DFT results

r2SCAN with independent particles and HSE06's gap predicts that CuAu-ordered InAlAs2 (P-4m2) has a difference in optical absorption threshold between polarizations of 0.30 eV, an ε_∞ (IPA) of 9.15, a maximum theoretical power conversion efficiency (PCE) of a solar absorber layer 500 nm thick of 25.3 % and an α at λ = 589 nm of 2.99 per μm. r2SCAN with independent particles and HSE06's gap gives magnesium tantalate (Pbcn) (gap: HSE06, wavelength: 800, thickness: 500) a difference in optical absorption threshold between polarizations of 0.01 eV, an α at λ = 800 nm of 0.00 per μm, a maximum theoretical power conversion efficiency (PCE) of a solar absorber layer 500 nm thick of 0.0 %, an ε_∞ (IPA) of 4.14 and a reciprocal dispersive power of 38.8.